Simulation summary

MACE-MPA-0 (machine-learned potential) run on Cs2Hg3Sn2S8 [P-1] (remark: doubtful: it relaxed to a cell whose proportions differ from the given one's by over 8%) finished: modulus of rigidity (Hill average) = 4.99 GPa, Young's modulus E in the Hill approximation = 12.82 GPa, polycrystalline Poisson's ratio ν (Hill average) = 0.284, polycrystalline longitudinal elastic wave velocity vl = 1.919 km s⁻¹, aggregate shear-wave velocity VS = 1.054 km s⁻¹, Debye temperature ΘD from the average sound velocity = 108.5 K
DFT-PBEsol run on CdGaSbTe [R3m] finished: modulus of rigidity (Hill average) = 21.40 GPa, Young's modulus E in the Hill approximation = 55.51 GPa, second-order elastic constant C11 = 75.77 GPa, second-order elastic constant C12 = 29.45 GPa, second-order elastic constant C13 = 27.57 GPa, second-order elastic constant C33 = 90.78 GPa
PET-OMAD-S (machine-learned potential) run on TiTa4Mo5 [P4/mmm] finished: modulus of rigidity (Hill average) = 41.96 GPa, Young's modulus E in the Hill approximation = 117.7 GPa, second-order elastic constant C11 = 292.2 GPa, second-order elastic constant C12 = 157.5 GPa, second-order elastic constant C13 = 157.0 GPa, second-order elastic constant C33 = 289.3 GPa
PET-OMAD-S (machine-learned potential) run on Sr2Pd2Ga [Fdd2] finished: modulus of rigidity (Hill average) = 21.79 GPa, Young's modulus E in the Hill approximation = 57.41 GPa, polycrystalline Poisson's ratio ν (Hill average) = 0.318, polycrystalline longitudinal elastic wave velocity vl = 3.542 km s⁻¹, aggregate shear-wave velocity VS = 1.831 km s⁻¹, Debye temperature ΘD from the average sound velocity = 213.4 K
PET-OMAD-S (machine-learned potential) run on Zr8N8TeSe3 [Imm2] finished: modulus of rigidity (Hill average) = 74.66 GPa, Young's modulus E in the Hill approximation = 192.2 GPa, maximum zone-centre vibrational frequency of the computational cell = 659.1 cm-1, mixing energy relative to Zr2N2Se and Zr2N2Te in the P63/mmc structure = 8.019 meV/atom, polycrystalline Poisson's ratio ν (Hill average) = 0.287, polycrystalline longitudinal elastic wave velocity vl = 6.179 km s⁻¹
PET-OMat-S (machine-learned potential) run on AgCdAlTe3 [Cm] finished: modulus of rigidity (Hill average) = 14.37 GPa, Young's modulus E in the Hill approximation = 38.36 GPa, polycrystalline Poisson's ratio ν (Hill average) = 0.335, polycrystalline longitudinal elastic wave velocity vl = 3.316 km s⁻¹, aggregate shear-wave velocity VS = 1.651 km s⁻¹, Debye temperature ΘD from the average sound velocity = 171.8 K
DFT-PBEsol run on GaAl3P3Sb [R3m] finished: modulus of rigidity (Hill average) = 41.18 GPa, Young's modulus E in the Hill approximation = 104.5 GPa, second-order elastic constant C11 = 137.0 GPa, second-order elastic constant C12 = 47.54 GPa
PET-OMAD-S (machine-learned potential) run on SnGe2Si2C [Cm] finished: modulus of rigidity (Hill average) = 41.25 GPa, Young's modulus E in the Hill approximation = 107.5 GPa, maximum zone-centre vibrational frequency of the computational cell = 599.7 cm-1, polycrystalline Poisson's ratio ν (Hill average) = 0.303, calculated Vickers hardness (empirical relation) = 6.229 GPa, polycrystalline longitudinal elastic wave velocity vl = 5.461 km s⁻¹
DFT-PBEsol run on ScZr3In3 [P63/m] finished: modulus of rigidity (Hill average) = 31.14 GPa, Young's modulus E in the Hill approximation = 83.62 GPa, second-order elastic constant C11 = 132.4 GPa, second-order elastic constant C12 = 61.94 GPa, second-order elastic constant C13 = 65.89 GPa, second-order elastic constant C33 = 147.0 GPa
PET-OMAD-S+D3(BJ) (machine-learned potential) run on Al2Si2P3Br3 [P31m] finished: modulus of rigidity (Hill average) = 25.34 GPa, Young's modulus E in the Hill approximation = 58.09 GPa, second-order elastic constant C11 = 99.32 GPa, second-order elastic constant C12 = 29.59 GPa, second-order elastic constant C13 = -1.77 GPa, second-order elastic constant C33 = 37.21 GPa
DFT-PBEsol run on GaAlAsSb [Pmc21] finished: modulus of rigidity (Hill average) = 33.43 GPa, Young's modulus E in the Hill approximation = 84.85 GPa, polycrystalline Poisson's ratio ν (Hill average) = 0.269, calculated Vickers hardness (empirical relation) = 5.047 GPa, polycrystalline longitudinal elastic wave velocity vl = 4.734 km s⁻¹
MACE-MPA-0 (machine-learned potential) run on La3Ag3Ga6Al2In [F222] finished: modulus of rigidity (Hill average) = 39.15 GPa, Young's modulus E in the Hill approximation = 99.30 GPa, maximum zone-centre vibrational frequency of the computational cell = 257.4 cm-1, mixing energy relative to LaAgGa2Al and LaAgGa2In in the I-4m2 structure = 1.880 meV/atom, polycrystalline Poisson's ratio ν (Hill average) = 0.268, polycrystalline longitudinal elastic wave velocity vl = 4.237 km s⁻¹
PET-OMAD-S (machine-learned potential) run on Zr6In4AlGa [I4/mmm] finished: modulus of rigidity (Hill average) = 49.93 GPa, Young's modulus E in the Hill approximation = 128.8 GPa, maximum zone-centre vibrational frequency of the computational cell = 319.8 cm-1, mixing energy relative to Zr3In2Al and Zr3In2Ga in the P4/mmm structure = 2.871 meV/atom, polycrystalline Poisson's ratio ν (Hill average) = 0.289, polycrystalline longitudinal elastic wave velocity vl = 4.728 km s⁻¹
SevenNet-0 (machine-learned potential) run on BaSeAs2O8 [C2/m] finished: modulus of rigidity (Hill average) = 13.83 GPa, Young's modulus E in the Hill approximation = 35.74 GPa, maximum zone-centre vibrational frequency of the computational cell = 854.6 cm-1, polycrystalline Poisson's ratio ν (Hill average) = 0.292, polycrystalline longitudinal elastic wave velocity vl = 3.290 km s⁻¹, aggregate shear-wave velocity VS = 1.784 km s⁻¹
PET-OMat-S (machine-learned potential) run on BaCa5As6 [Amm2] finished: modulus of rigidity (Hill average) = 20.90 GPa, Young's modulus E in the Hill approximation = 53.56 GPa, maximum zone-centre vibrational frequency of the computational cell = 250.1 cm-1, mixing energy relative to CaAs and BaAs in the P-62m structure = 38.16 meV/atom, polycrystalline Poisson's ratio ν (Hill average) = 0.281, polycrystalline longitudinal elastic wave velocity vl = 4.245 km s⁻¹
EAM (force field) run on Fe3Pt2Ni [C2/m] finished: modulus of rigidity (Hill average) = 42.52 GPa, Young's modulus E in the Hill approximation = 117.9 GPa, polycrystalline Poisson's ratio ν (Hill average) = 0.386, polycrystalline longitudinal elastic wave velocity vl = 4.023 km s⁻¹, aggregate shear-wave velocity VS = 1.733 km s⁻¹, Debye temperature ΘD from the average sound velocity = 254.3 K
MACE-MPA-0 (machine-learned potential) run on CdGa2SnO6 [C2/c] finished: modulus of rigidity (Hill average) = 33.64 GPa, Young's modulus E in the Hill approximation = 91.29 GPa, polycrystalline Poisson's ratio ν (Hill average) = 0.357, polycrystalline longitudinal elastic wave velocity vl = 5.300 km s⁻¹, aggregate shear-wave velocity VS = 2.500 km s⁻¹, Debye temperature ΘD from the average sound velocity = 344.3 K
PET-OMat-S (machine-learned potential) run on ScCuSSe [C2/m] finished: modulus of rigidity (Hill average) = 33.16 GPa, Young's modulus E in the Hill approximation = 84.89 GPa, polycrystalline Poisson's ratio ν (Hill average) = 0.280, polycrystalline longitudinal elastic wave velocity vl = 4.852 km s⁻¹, aggregate shear-wave velocity VS = 2.682 km s⁻¹, Debye temperature ΘD from the average sound velocity = 329.0 K
EAM (force field) run on NiPd3Au3Al [C2/c] (remark: doubtful: it relaxed to a cell whose proportions differ from the given one's by over 8%) finished: modulus of rigidity (Hill average) = 39.84 GPa, Young's modulus E in the Hill approximation = 110.2 GPa, maximum zone-centre vibrational frequency of the computational cell = 276.5 cm-1, mixing energy relative to Pd4Au3Al and Ni4Au3Al in the I4/mmm structure = 6.925 meV/atom, polycrystalline Poisson's ratio ν (Hill average) = 0.383, polycrystalline longitudinal elastic wave velocity vl = 3.964 km s⁻¹
Stillinger-Weber (force field) run on Cd4Zn2Se3STe2 [Cm] finished: modulus of rigidity (Hill average) = 27.53 GPa, Young's modulus E in the Hill approximation = 71.26 GPa, maximum zone-centre vibrational frequency of the computational cell = 386.7 cm-1, mixing energy relative to Cd2ZnS2Te and Cd2ZnSe2Te in the P3m1 structure = 2.622 meV/atom, polycrystalline Poisson's ratio ν (Hill average) = 0.294, polycrystalline longitudinal elastic wave velocity vl = 4.098 km s⁻¹
PET-OMAD-S+D3(BJ) (machine-learned potential) run on Ga2TeSe4 [C2/m] finished: modulus of rigidity (Hill average) = 20.81 GPa, Young's modulus E in the Hill approximation = 51.02 GPa, maximum zone-centre vibrational frequency of the computational cell = 297.3 cm-1, polycrystalline Poisson's ratio ν (Hill average) = 0.226
SevenNet-l3i5+D3(BJ) (machine-learned potential) run on SiGeS2Se2 [P21] finished: modulus of rigidity (Hill average) = 9.19 GPa, Young's modulus E in the Hill approximation = 23.09 GPa, maximum zone-centre vibrational frequency of the computational cell = 515.1 cm-1, mixing energy relative to SiSSe and GeSSe in the P21/c structure = 3.28 meV/atom, polycrystalline Poisson's ratio ν (Hill average) = 0.257
PET-MAD-S 1.6 (machine-learned potential) run on AuCu3In [Imma] finished: modulus of rigidity (Hill average) = 37.17 GPa, Young's modulus E in the Hill approximation = 100.7 GPa, polycrystalline Poisson's ratio ν (Hill average) = 0.355, polycrystalline longitudinal elastic wave velocity vl = 3.811 km s⁻¹, aggregate shear-wave velocity VS = 1.809 km s⁻¹, Debye temperature ΘD from the average sound velocity = 247.4 K
SevenNet-l3i5 (machine-learned potential) run on ZrTiAs2 [P-3m1] finished: modulus of rigidity (Hill average) = 46.52 GPa, Young's modulus E in the Hill approximation = 122.0 GPa, second-order elastic constant C11 = 145.2 GPa, second-order elastic constant C12 = 75.11 GPa, second-order elastic constant C13 = 95.36 GPa, second-order elastic constant C33 = 153.6 GPa
SevenNet-l3i5 (machine-learned potential) run on AuCu4Mg3Zn [Fmm2] finished: modulus of rigidity (Hill average) = 22.64 GPa, Young's modulus E in the Hill approximation = 62.46 GPa, maximum zone-centre vibrational frequency of the computational cell = 325.9 cm-1, mixing energy relative to AuCu4Zn4 and AuCu4Mg4 in the I4/mmm structure = -17.74 meV/atom, polycrystalline Poisson's ratio ν (Hill average) = 0.379, polycrystalline longitudinal elastic wave velocity vl = 4.013 km s⁻¹
DFT-PBEsol run on La2CuSn6 [Amm2] finished: modulus of rigidity (Hill average) = 42.20 GPa, Young's modulus E in the Hill approximation = 104.4 GPa, polycrystalline Poisson's ratio ν (Hill average) = 0.237, polycrystalline longitudinal elastic wave velocity vl = 4.050 km s⁻¹, aggregate shear-wave velocity VS = 2.379 km s⁻¹, Debye temperature ΘD from the average sound velocity = 264.8 K
MACE-MPA-0 (machine-learned potential) run on W3Mo3Cr2N8 [P3m1] finished: modulus of rigidity (Hill average) = 199.2 GPa, Young's modulus E in the Hill approximation = 517.8 GPa, second-order elastic constant C11 = 680.7 GPa, second-order elastic constant C12 = 319.8 GPa, second-order elastic constant C13 = 260.0 GPa, second-order elastic constant C33 = 846.9 GPa
DFT-PBEsol run on CsTiSe2 [C2/c] finished: modulus of rigidity (Hill average) = 7.17 GPa, Young's modulus E in the Hill approximation = 18.56 GPa, maximum zone-centre vibrational frequency of the computational cell = 364.4 cm-1, highest spin magnetic moment among all atomic sites = 0.792 μ_B, polycrystalline Poisson's ratio ν (Hill average) = 0.294, polycrystalline longitudinal elastic wave velocity vl = 2.436 km s⁻¹
DFT (LDA) run on NbCoPb [F-43m] finished: modulus of rigidity (Hill average) = 69.93 GPa, Young's modulus E in the Hill approximation = 184.2 GPa, second-order elastic constant C11 = 301.2 GPa, second-order elastic constant C12 = 101.2 GPa, second-order elastic constant C44 = 54.85 GPa, polycrystalline Poisson's ratio ν (Hill average) = 0.317
MACE-MPA-0 (machine-learned potential) run on Cu3AgAl4O8 [R-3m] finished: modulus of rigidity (Hill average) = 72.93 GPa, Young's modulus E in the Hill approximation = 190.5 GPa, second-order elastic constant C11 = 277.6 GPa, second-order elastic constant C12 = 87.13 GPa, second-order elastic constant C13 = 79.70 GPa, second-order elastic constant C33 = 458.2 GPa
PET-OMat-S (machine-learned potential) run on Zr3Ni2PdAl3 [P-62m] finished: modulus of rigidity (Hill average) = 44.11 GPa, Young's modulus E in the Hill approximation = 118.7 GPa, second-order elastic constant C11 = 189.4 GPa, second-order elastic constant C12 = 70.51 GPa, second-order elastic constant C13 = 121.6 GPa, second-order elastic constant C33 = 142.7 GPa
MACE-MPA-0 (machine-learned potential) run on SrZn2Al5 [Immm] finished: modulus of rigidity (Hill average) = 33.94 GPa, Young's modulus E in the Hill approximation = 85.78 GPa, polycrystalline Poisson's ratio ν (Hill average) = 0.264, polycrystalline longitudinal elastic wave velocity vl = 5.267 km s⁻¹, aggregate shear-wave velocity VS = 2.984 km s⁻¹, Debye temperature ΘD from the average sound velocity = 368.7 K